{"compound": "beta-MoMgO4", "method": "r²SCAN", "elongation of the equilibrium shape": 1.66, "flatness of the equilibrium shape": 1.029, "share of the equilibrium shape on its main form of face [%]": 74, "mean surface energy of the equilibrium shape [J/m²]": 0.37, "formation energy of a 5 nm particle [eV per atom]": -2.445, "sphericity of the equilibrium shape": 0.79}